Within DFT-r2SCAN, TiW5C6 (R-3m, No. 166) is found to have a magnetic moment of 0.00 μB/atom.